DFT results

When H interstitial near the amorphous La2O3/amorphous SiO2 interface (in a-La2O3 3.0 Å from interface 2, nearest neighbours 1 La + 1 O when q = +1, 3 La when q = -1, E_F set at the a-La2O3 valence-band edge, reference H2 molecules) is calculated with hybrid DFT (HSE06) (remark: one site in one model; its depth differs with its charge; not checked against measurements), the ΔE_f, charge state +1 is -3.41 eV and the ΔE_f, charge state -1 is 2.97 eV.
When substitutional N on the O site in amorphous In-Ga-O (In:Ga = 1:5) (average over sites, Fermi energy at the conduction band bottom, with respect to ½N2 and ½O2) is calculated with DFT (r2SCAN) (remark: a learned potential made the glass; not checked against measurements, and a related check on crystals missed), the ΔE_f (charge +1) is 5.68 eV and the ΔE_f (charge -1) is 3.69 eV.
We ran r2SCAN+rVV10//rev-vdW-DF2 on H adatom on Ir(111) precovered with 2.9 PF3 per nm² (A = 1.03 nm²) (remark: the same calculation in rev-vdW-DF2 missed its lab check on clean surfaces) and found that its formation energy referenced to gas-phase H2 is -0.58 eV and its change in adsorption energy relative to the clean surface (positive = weaker binding) is 0.04 eV.
We ran hybrid DFT (HSE06) on a Ge vacancy near the interface of a HfO2/SiO2 bilayer on Si0.75Ge0.25(001) strained to match Si (3.1 Å into the Si0.75Ge0.25 from interface 4, the lower (001) face of Si0.75Ge0.25 against SiO2, at a site bonded to 2 Ge + 2 Si, Fermi level at the VBM of Si0.75Ge0.25, against Ge) (remark: one site in one model; not converged with the cell's size; not checked against measurements) and found that its ΔE_f, charge state +2 is 3.22 eV, its ΔE_f, charge state +1 is 3.02 eV, its ΔE_f, charge state 0 is 3.05 eV, its ΔE_f, charge state -1 is 3.42 eV and its ΔE_f, charge state -2 is 4.08 eV.
When a Si vacancy near the Al2O3/Si(001) interface (3.0 Å into the Si from interface 2, the lower (001) face of Si against Al2O3, at a site bonded to 4 Si, Fermi level at the VBM of Si, against Si) is calculated with hybrid DFT (HSE06) (remark: one site in one model; not converged with the cell's size; not checked against measurements), the ΔE_f, charge state -3 is 7.13 eV.
We ran HISS on the O interstitial near the amorphous Al2O3/bixbyite In2O3(001) interface (7.5 Å into the bixbyite In2O3 from interface 1, bonded to 1 In + 2 O at charge +2, bonded to 4 In at charge -2, Fermi level at the VBM of bixbyite In2O3, against O2 molecules) (remark: one site in one model; not checked against measurements) and found that its ΔE_f, charge state +1 is 0.08 eV and its ΔE_f, charge state 0 is 1.61 eV.
When CHCHCHC adsorbed on Al/Cu-terminated η2-CuAl(001) (axes b < c < a) is calculated with rev-vdW-DF2 (remark: this method missed its lab check), the ΔE_form (ref. CH4(g) and H2(g)) is 5.22 eV.
We ran DFT (r2SCAN) on H_i near the interfaces of HfO2 with a SiO2 interlayer on Si(001) (1.3 Å into the amorphous HfO2 from interface 3, the second interface of SiO2 with HfO2, bonded to 1 O at charge +1, bonded to 2 Hf at charge -1, Fermi level at the VBM of Si, against H2 molecules) (remark: one site in one model; includes a wider rearrangement of the stack; not converged with the cell's size; not checked against measurements) and found that its ΔE_f, charge state -1 is 0.27 eV.
We ran rev-vdW-DF2 on CH3O(ad) on a Rh(111) slab preloaded with 1.9 acac ligands per nm² (1.57 nm² cell, acac: acetylacetonate) (remark: this method missed its lab check on clean surfaces) and found that its formation energy referenced to gas-phase CH4, H2O and H2 is 0.82 eV.
We ran optB88-vdW//rev-vdW-DF2 on CHCHCC adsorbed on Al/Ru-terminated RuAl(110) (remark: the same calculation in rev-vdW-DF2 missed its lab check) and found that its ΔE_form (ref. CH4(g) and H2(g)) is 4.64 eV.
When oxygen vacancy in amorphous In–Ti–O (In:Ti = 5:1) (averaged across sites, E_F at the CBM, relative to half the O2 energy) is calculated with DFT (r2SCAN) (remark: a learned potential made the glass; not checked against measurements; single trapped electrons weren't searched, and may be lower in hybrids), the ΔE_f (charge +2) is 2.65 eV.
We ran DFT (r2SCAN) on interstitial F in amorphous In2O3 (at a site where it rests at charge -1 as a fluoride ion, with F bonded to In at 2.21 Å, In at 2.22 Å, In at 2.44 Å, Fermi level at the conduction band minimum, against ½F2) (remark: a learned potential made the glass; not checked against measurements; one site in one model) and found that its ΔE_f (charge -1) is -2.93 eV.
We ran r2SCAN+rVV10//rev-vdW-DF2 on Hf(NH3)Cp adsorbed on Hf/N-terminated HfN(100) (remark: the same calculation in rev-vdW-DF2 missed its lab check; some starts fell apart, so it may be short-lived) and found that its reaction energy to form it from solid hafnium and gaseous CH4, NH3 and H2 is 4.86 eV.
When H at an interstitial site in amorphous In-W oxide (In:W = 14:1 at. ratio) (averaged across sites, E_F at the CBM, relative to half the H2 energy) is calculated with DFT (r2SCAN) (remark: a learned potential made the glass; not checked against measurements; single trapped electrons weren't searched, and may be lower in hybrids; some of its traps are shallow in r2SCAN, and may ionise in a larger cell), the ΔE_f (charge -1) is 0.90 eV.
We ran DFT (r2SCAN) on an O vacancy near the interface of amorphous HfO2 on amorphous In2O3 (2.0 Å into the amorphous HfO2 from interface 1, at a site bonded to 3 Hf + 1 In, Fermi level at the VBM of amorphous In2O3, against O2 molecules) (remark: one site in one model; a lower state of another sort isn't counted; not converged with the cell's size; a lower structure may be missing; not checked against measurements) and found that its ΔE_f, charge state +2 is -0.02 eV.
We ran hybrid DFT (HSE06) on a-In-Ga-Zn-O (In:Ga:Zn = 1:1:2) containing an F_i defect (mean over 3 sites with 2 In + 1 Zn around the defect's anion, Fermi level at the conduction band minimum, against ½F2) (remark: a learned potential made the glass; not checked against measurements) and found that its ΔE_f (charge -1) is -3.33 eV.
When SiH3 adsorbed on Si-terminated tetragonal MoSi2(112) precovered with 2.4 (CH3)3CN per nm² (1.65 nm² cell) is calculated with optB88-vdW//rev-vdW-DF2 (remark: the same calculation in rev-vdW-DF2 missed its lab check on clean surfaces), the ΔE_form (ref. SiH4(g) and H2(g)) is -0.49 eV.
When ring fragment cyclo[CH(Si)CHCHCHCH] adsorbed on the Si-terminated Mo5Si3(110) facet is calculated with rev-vdW-DF2 (remark: this method missed its lab check; some starts fell apart, so it may be short-lived), the formation energy referenced to gas-phase SiH4, CH4 and H2 is 4.70 eV.
We ran RPBE//rev-vdW-DF2 on CH3CH2O/Mo(110) with 2.3 EtCp nm⁻² preadsorbed (A = 1.75 nm²) (remark: the same calculation in rev-vdW-DF2 missed its lab check on clean surfaces) and found that its formation energy referenced to gas-phase CH4, H2O and H2 is 1.55 eV.
We ran HISS on a near-interface arsenic vacancy in the HfO2/Ga-terminated GaAs(001) stack (1.8 Å into the GaAs from interface 1, the upper cation-terminated (001) face of GaAs against HfO2, at a site bonded to 4 Ga, Fermi level at the VBM of GaAs, against grey As) (remark: one site in one model; includes a wider rearrangement of the stack; not converged with the cell's size; not checked against measurements) and found that its ΔE_f, charge state -2 is 6.58 eV.
When Rh(C2H4)2 adsorbed on Al/Rh-terminated RhAl(110) precovered with 11.9 Al per nm² (1.01 nm² cell) is calculated with rev-vdW-DF2 (remark: this method missed its lab check on clean surfaces), the formation energy with Rh(s), CH4(g) and H2(g) as reference states is 2.27 eV and the change in adsorption energy relative to the clean surface (positive = weaker binding) is -0.95 eV.
We ran r2SCAN+rVV10//rev-vdW-DF2 on CH2CNHCH adsorbed on Ni(111) (remark: the same calculation in rev-vdW-DF2 missed its lab check) and found that its formation energy referenced to gas-phase CH4, NH3 and H2 is 4.05 eV.
We ran hybrid DFT (HSE06) on substitutional F on the O site in amorphous In-Zn-O (In:Zn = 2:1) (in place of an O atom that had three In neighbors at 2.05, 2.11 and 2.13 Å, Fermi level at the bottom of the conduction band, with 1/2 F2 and 1/2 O2 as references) (remark: a learned potential made the glass; not checked against measurements; one site in one model; includes a lasting rearrangement of the glass) and found that its ΔE_f (charge +1) is -1.34 eV.
When substitutional F on the O site in amorphous Ga-Zn-O (Ga:Zn = 1:2) (O site originally coordinated by two Ga (1.83, 1.85 Å) and one Zn (1.99 Å), Fermi level at the CBM, referenced to ½F2 and ½O2) is calculated with HISS (remark: a learned potential made the glass; not checked against measurements; one site in one model; includes a lasting rearrangement of the glass), the ΔE_f (charge +1) is 0.29 eV.
When O_i near the a-SiO2/1L-MoS2 interface (0.1 Å into the monolayer MoS2 from interface 1, bonded to 1 S at charge 0, bonded to 1 S at charge -2, Fermi level at the VBM of monolayer MoS2, against O2 molecules) is calculated with HSE06+D3(BJ) (remark: one site in one model; includes a wider rearrangement of the stack; not converged with the cell's size; not checked against measurements), the ΔE_f, charge state -2 is 3.86 eV.
When interstitial H near Si3N4-covered polar faces of Al0.25Ga0.75N (2.0 Å into the amorphous Si3N4 from interface 2, the N face, (000-1), of Al0.25Ga0.75N against Si3N4, bonded to 1 N at charge +1, bonded to 1 N at charge -1, Fermi level at the VBM of Al0.25Ga0.75N, against H2 molecules) is calculated with hybrid DFT (HSE06) (remark: one site in one model; includes a wider rearrangement of the stack; the defect moves or rebonds away from this site; the H stays a proton, with its electrons on the stack's own atoms; not converged with the cell's size; not checked against measurements), the ΔE_f, charge state -1 is 1.37 eV.
When O interstitial near the amorphous Al2O3/amorphous In3GaZn2O8 interface (7.3 Å into the amorphous In3GaZn2O8 from interface 2, bonded to 1 In + 1 O + 1 Zn at charge +2, bonded to 2 In + 2 Zn at charge -2, Fermi level at the VBM of amorphous In3GaZn2O8, against O2 molecules) is calculated with hybrid DFT (HSE06) (remark: one site in one model; not converged with the cell's size; not checked against measurements), the ΔE_f, charge state +2 is -1.54 eV.
When interstitial H near the SiO2/Si(001) interface (0.5 Å into the Si from interface 1, bonded to 2 Si when charged +1 and to 1 Si when charged -1, Fermi level set to the Si valence-band maximum, relative to H2 molecules) is calculated with hybrid DFT (HSE06) (remark: one site in one model; not checked against measurements), the ΔE_f, charge state 0 is 1.37 eV.
We ran optB88-vdW//rev-vdW-DF2 on Ir on IrSi(011) (b < a < c), Si-terminated and precovered with 15.3 Si adatoms/nm² (A = 1.57 nm²) (remark: the same calculation in rev-vdW-DF2 missed its lab check on clean surfaces; the surface itself rearranges; an adsorbed state may be short-lived; the layer is metastable) and found that its E_form relative to bulk Ir is -1.09 eV and its change in adsorption energy relative to the clean surface (positive = weaker binding) is -2.19 eV.
We ran hybrid DFT (HSE06) on V_O in amorphous In-Mg-Zn-O (In:Mg:Zn = 3:1:2 at. ratio) (averaged across sites, E_F at the CBM, relative to half the O2 energy) (remark: a learned potential made the glass; not checked against measurements; some of its traps are shallow in r2SCAN, and may ionise in a larger cell) and found that its ΔE_f (charge 0) is 3.19 eV.
When SiH3SiH2 on Si-terminated CoSi2(111) with 1.8 preadsorbed PF3 per nm² (A = 1.12 nm²) is calculated with optB88-vdW//rev-vdW-DF2 (remark: the same calculation in rev-vdW-DF2 missed its lab check on clean surfaces; an adsorbed state may be short-lived), the ΔE_form (ref. SiH4(g) and H2(g)) is -0.77 eV.
We ran DD-PBE0 on N_O in a-InGaZnO4 (cooling rate 270 K/ps) (O site, host distances d(O–Ga) = 1.87, 1.92 Å, d(O–In) = 2.18 Å, d(O–Zn) = 2.22 Å, E_F = E_CBM, μ = ½E(N2) and ½E(O2)) (remark: a learned potential made the glass; not checked against measurements, and a related check on crystals missed; one site in one model; may include the glass's own relaxation) and found that its ΔE_f (charge +1) is 5.49 eV.